monoclinic SrGa₂O₄ (P2₁/c) by r2SCAN shifted to the HSE06 gap -> absorption threshold for vertical transitions at α = 1 μm⁻¹ 4.64 eV, theoretical onset–gap separation (E_onset − E_gap) 0.11 eV, absorption threshold for vertical transitions at α = 10 μm⁻¹ 5.48 eV, α at 589 nm (direct transitions only) 0.00 per μm, photovoltaic efficiency limit of a 0.5 μm film from direct optical transitions 0.0 %
C14H14CdN4S2 (P21/c) by r2SCAN+rVV10 shifted to the HSE06 gap -> absorption threshold for vertical transitions at α = 1 μm⁻¹ 4.78 eV, theoretical onset–gap separation (E_onset − E_gap) 0.11 eV, absorption threshold for vertical transitions at α = 10 μm⁻¹ 4.97 eV, α at 589 nm (direct transitions only) 0.00 per μm, photovoltaic efficiency limit of a 0.5 μm film from direct optical transitions 0.0 %
tetragonal Rb₄Mg₃Cl₁₀ (I4/mmm) by r2SCAN+rVV10 shifted to the HSE06 gap -> absorption threshold for vertical transitions at α = 1 μm⁻¹ 6.40 eV, theoretical onset–gap separation (E_onset − E_gap) 0.40 eV, absorption threshold for vertical transitions at α = 10 μm⁻¹ 7.49 eV, α at 589 nm (direct transitions only) 0.00 per μm, photovoltaic efficiency limit of a 0.5 μm film from direct optical transitions 0.0 %
monoclinic C₈H₁₂N₂O₈Zn (P2₁/c) by r2SCAN+rVV10 shifted to the HSE06 gap -> absorption threshold for vertical transitions at α = 1 μm⁻¹ 3.15 eV, theoretical onset–gap separation (E_onset − E_gap) 0.05 eV, absorption threshold for vertical transitions at α = 10 μm⁻¹ 4.45 eV, α at 589 nm (direct transitions only) 0.00 per μm, photovoltaic efficiency limit of a 0.5 μm film from direct optical transitions 1.4 %
triclinic C₁₆H₁₅NO₃S₂ (P1̄) by r2SCAN+rVV10 shifted to the HSE06 gap -> absorption threshold for vertical transitions at α = 1 μm⁻¹ 3.36 eV, theoretical onset–gap separation (E_onset − E_gap) 0.02 eV, absorption threshold for vertical transitions at α = 10 μm⁻¹ 3.43 eV, α at 589 nm (direct transitions only) 0.00 per μm, photovoltaic efficiency limit of a 0.5 μm film from direct optical transitions 1.9 %
C4H20N18O2 (P-1) by r2SCAN+rVV10 shifted to the HSE06 gap -> absorption threshold for vertical transitions at α = 1 μm⁻¹ 5.66 eV, theoretical onset–gap separation (E_onset − E_gap) 0.14 eV, absorption threshold for vertical transitions at α = 10 μm⁻¹ 5.78 eV, α at 589 nm (direct transitions only) 0.00 per μm, photovoltaic efficiency limit of a 0.5 μm film from direct optical transitions 0.0 %
hexagonal YAuO₂ (P6₃/mmc) by r2SCAN shifted to the HSE06 gap -> absorption threshold for vertical transitions at α = 1 μm⁻¹ 3.65 eV, theoretical onset–gap separation (E_onset − E_gap) 0.00 eV, absorption threshold for vertical transitions at α = 10 μm⁻¹ 3.72 eV, α at 589 nm (direct transitions only) 0.00 per μm, photovoltaic efficiency limit of a 0.5 μm film from direct optical transitions 0.7 %
trigonal TlZnSbCl₆ (P312) by r2SCAN+rVV10 shifted to the HSE06 gap -> absorption threshold for vertical transitions at α = 1 μm⁻¹ 3.86 eV, theoretical onset–gap separation (E_onset − E_gap) 0.05 eV, absorption threshold for vertical transitions at α = 10 μm⁻¹ 4.06 eV, α at 589 nm (direct transitions only) 0.00 per μm, photovoltaic efficiency limit of a 0.5 μm film from direct optical transitions 0.1 %
Au2Al2Se3S (C2) by r2SCAN shifted to the HSE06 gap -> absorption threshold for vertical transitions at α = 1 μm⁻¹ 3.13 eV, theoretical onset–gap separation (E_onset − E_gap) 0.41 eV, absorption threshold for vertical transitions at α = 10 μm⁻¹ 3.49 eV, α at 589 nm (direct transitions only) 0.00 per μm, photovoltaic efficiency limit of a 0.5 μm film from direct optical transitions 3.1 %
orthorhombic TaAsPCl₁₃ (Cmc2₁) by r2SCAN+rVV10 shifted to the HSE06 gap -> absorption threshold for vertical transitions at α = 1 μm⁻¹ 4.00 eV, theoretical onset–gap separation (E_onset − E_gap) 0.04 eV, absorption threshold for vertical transitions at α = 10 μm⁻¹ 4.17 eV, α at 589 nm (direct transitions only) 0.00 per μm, photovoltaic efficiency limit of a 0.5 μm film from direct optical transitions 0.0 %
tetragonal Cs₂TlCa₂Cl₇ (I4/mmm) by r2SCAN shifted to the HSE06 gap+SOC -> absorption threshold for vertical transitions at α = 1 μm⁻¹ 5.27 eV, theoretical onset–gap separation (E_onset − E_gap) 0.03 eV, absorption threshold for vertical transitions at α = 10 μm⁻¹ 5.57 eV, α at 589 nm (direct transitions only) 0.00 per μm, photovoltaic efficiency limit of a 0.5 μm film from direct optical transitions 0.0 %
triclinic C₁₉H₁₄FN₃O₃ (P1̄) by r2SCAN+rVV10 shifted to the HSE06 gap -> absorption threshold for vertical transitions at α = 1 μm⁻¹ 3.52 eV, theoretical onset–gap separation (E_onset − E_gap) 0.03 eV, absorption threshold for vertical transitions at α = 10 μm⁻¹ 3.61 eV, α at 589 nm (direct transitions only) 0.00 per μm, photovoltaic efficiency limit of a 0.5 μm film from direct optical transitions 1.1 %
C13H14ClN5 (P-1) by r2SCAN+rVV10 shifted to the HSE06 gap -> absorption threshold for vertical transitions at α = 1 μm⁻¹ 3.89 eV, theoretical onset–gap separation (E_onset − E_gap) 0.62 eV, absorption threshold for vertical transitions at α = 10 μm⁻¹ 3.96 eV, α at 589 nm (direct transitions only) 0.00 per μm, photovoltaic efficiency limit of a 0.5 μm film from direct optical transitions 1.1 %
CsTaWO6 (Imma) by r2SCAN shifted to the HSE06 gap -> absorption threshold for vertical transitions at α = 1 μm⁻¹ 4.42 eV, theoretical onset–gap separation (E_onset − E_gap) 0.20 eV, absorption threshold for vertical transitions at α = 10 μm⁻¹ 4.72 eV, α at 589 nm (direct transitions only) 0.00 per μm, photovoltaic efficiency limit of a 0.5 μm film from direct optical transitions 0.0 %
monoclinic Co₂FeF₆ (C2/m) by r2SCAN+U shifted to the HSE06 gap -> absorption threshold for vertical transitions at α = 1 μm⁻¹ 4.66 eV, theoretical onset–gap separation (E_onset − E_gap) 1.15 eV, absorption threshold for vertical transitions at α = 10 μm⁻¹ 6.61 eV, α at 589 nm (direct transitions only) 0.00 per μm, photovoltaic efficiency limit of a 0.5 μm film from direct optical transitions 0.0 %
monoclinic Ag(C₆H₄N₂)₂(NO₃) (C2) by r2SCAN+rVV10 shifted to the HSE06 gap -> absorption threshold for vertical transitions at α = 1 μm⁻¹ 3.79 eV, theoretical onset–gap separation (E_onset − E_gap) 0.67 eV, absorption threshold for vertical transitions at α = 10 μm⁻¹ 5.15 eV, α at 589 nm (direct transitions only) 0.00 per μm, photovoltaic efficiency limit of a 0.5 μm film from direct optical transitions 1.2 %
tetragonal FrGaH₄ (P4₂/nmc) by r2SCAN shifted to the HSE06 gap -> absorption threshold for vertical transitions at α = 1 μm⁻¹ 5.92 eV, theoretical onset–gap separation (E_onset − E_gap) 0.17 eV, absorption threshold for vertical transitions at α = 10 μm⁻¹ 6.11 eV, α at 589 nm (direct transitions only) 0.00 per μm, photovoltaic efficiency limit of a 0.5 μm film from direct optical transitions 0.0 %
Fr2RbHg2F7 (I4/mmm) by r2SCAN shifted to the HSE06 gap -> absorption threshold for vertical transitions at α = 1 μm⁻¹ 4.77 eV, theoretical onset–gap separation (E_onset − E_gap) 1.76 eV, absorption threshold for vertical transitions at α = 10 μm⁻¹ 5.19 eV, α at 589 nm (direct transitions only) 0.00 per μm, photovoltaic efficiency limit of a 0.5 μm film from direct optical transitions 0.0 %
BaBiGaO4 (P21/m) by r2SCAN shifted to the HSE06 gap -> absorption threshold for vertical transitions at α = 1 μm⁻¹ 4.15 eV, theoretical onset–gap separation (E_onset − E_gap) 0.03 eV, absorption threshold for vertical transitions at α = 10 μm⁻¹ 4.78 eV, α at 589 nm (direct transitions only) 0.00 per μm, photovoltaic efficiency limit of a 0.5 μm film from direct optical transitions 0.0 %
tetragonal Tl₂PbBr₂F₂ (I4/mmm) by r2SCAN+rVV10 shifted to the HSE06 gap -> absorption threshold for vertical transitions at α = 1 μm⁻¹ 3.77 eV, theoretical onset–gap separation (E_onset − E_gap) 0.36 eV, absorption threshold for vertical transitions at α = 10 μm⁻¹ 3.82 eV, α at 589 nm (direct transitions only) 0.00 per μm, photovoltaic efficiency limit of a 0.5 μm film from direct optical transitions 0.3 %
orthorhombic Fr₂TiF₅ (Pmmm) by r2SCAN+U shifted to the HSE06 gap -> absorption threshold for vertical transitions at α = 1 μm⁻¹ 5.15 eV, theoretical onset–gap separation (E_onset − E_gap) 2.00 eV, absorption threshold for vertical transitions at α = 10 μm⁻¹ 7.78 eV, α at 589 nm (direct transitions only) 0.00 per μm, photovoltaic efficiency limit of a 0.5 μm film from direct optical transitions 0.0 %
Bi2BrF5 (Immm) by r2SCAN shifted to the HSE06 gap -> absorption threshold for vertical transitions at α = 1 μm⁻¹ 4.77 eV, theoretical onset–gap separation (E_onset − E_gap) 0.20 eV, absorption threshold for vertical transitions at α = 10 μm⁻¹ 4.93 eV, α at 589 nm (direct transitions only) 0.00 per μm, photovoltaic efficiency limit of a 0.5 μm film from direct optical transitions 0.0 %
triclinic TaBrCl₄ (P1̄) by r2SCAN+rVV10 shifted to the HSE06 gap -> absorption threshold for vertical transitions at α = 1 μm⁻¹ 3.65 eV, theoretical onset–gap separation (E_onset − E_gap) 0.08 eV, absorption threshold for vertical transitions at α = 10 μm⁻¹ 3.96 eV, α at 589 nm (direct transitions only) 0.00 per μm, photovoltaic efficiency limit of a 0.5 μm film from direct optical transitions 0.7 %
Pb(HF2)2 (Fddd) by r2SCAN shifted to the HSE06 gap+SOC -> absorption threshold for vertical transitions at α = 1 μm⁻¹ 6.18 eV, theoretical onset–gap separation (E_onset − E_gap) 0.10 eV, absorption threshold for vertical transitions at α = 10 μm⁻¹ 6.31 eV, α at 589 nm (direct transitions only) 0.00 per μm, photovoltaic efficiency limit of a 0.5 μm film from direct optical transitions 0.0 %